Calculated properties

rhombohedral ordered GaTe₀.₅Se₀.₅ (R3m) was studied in PBE+D3(BJ), where its volume per atom equals 27.2 Å³/atom.

Within r2SCAN+D3(BJ)-ATM, tetragonal Th₂Tl (I4/mcm) is found to have a volume per atom of 30.8 Å³/atom.

Within PET-OMat-S (machine-learned potential), rhombohedral ordered Sn₀.₅Ge₀.₅Se (R-3m) (+1.5% biaxial strain in the (11-20) plane) is found to have a volume per atom of 25.7 Å³/atom.

Within PET-OMAD-S+D3(BJ) (machine-learned potential), trigonal ordered SnS₁.₅Se₀.₅ (P3m1) is found to have a volume per atom of 21.7 Å³/atom.

orthorhombic perovskite caesium lead bromide was studied in PET-MAD-S 1.6 (machine-learned potential), where its ΔH_f equals -1.62 eV per atom.

cubic Si₄C₃Ge (P-43m) was studied in MACE-MPA-0 (machine-learned potential) (remark: without LO-TO splitting), where its maximum zone-center phonon frequency (no LO-TO splitting) equals 586 cm⁻¹.

tetragonal Ruddlesden-Popper Sr3Hf2O7 (I4/mmm) was studied in revPBE, where its volume per atom equals 15.3 Å³/atom.

trigonal Cd₄SSe₂Te (P3m1) was studied in DFT-PBEsol, where its K_0 equals 50 GPa.

monoclinic Ti₇NiSi₈ (Cm) (-0.8% biaxial strain in the (100) plane) was studied in DFT-PBE, where its D(E) averaged from about 0.4 eV below to about 0.4 eV above E_F equals 0.533 states/eV per atom, its energy relative to the unstrained structure equals 1.545 meV per atom and its average in-plane stress (σ_xx + σ_yy)/2 (tensile > 0) equals -2.120 GPa.

A sheet of VMo2S6 (on the lattice of VSn2S6) was studied in DFT-PBE, where its D(E) averaged from about 0.2 eV below to about 0.2 eV above E_F equals 0.600 states/eV per atom, its spin polarization near the Fermi level equals 34.31 % and its largest local spin magnetic moment μ_spin equals 1.200 μB.

tetragonal SnAu₃ (I4/mmm) was studied in DFT-PBEsol, where its density equals 15.95 g/cm3, its average nearest-neighbor distance ⟨d_NN⟩ equals 2.954 Å, its a-axis length equals 4.234 Å, its lattice constant c equals 8.242 Å and its average of the 12 shortest interatomic distances from the Au site equals 2.967 Å.

Within DFT-r2SCAN, cubic iron mononitride (Fm-3m) (remark: not the ground state) is found to have a D(E) averaged from about 0.2 eV below to about 0.2 eV above E_F of 0.702 states/eV per atom, a Fermi velocity averaged over the Fermi surface of 5.162 10⁵ m/s, a spin polarization near the Fermi level of -32.33 % and a largest local spin magnetic moment μ_spin of 3.119 μB.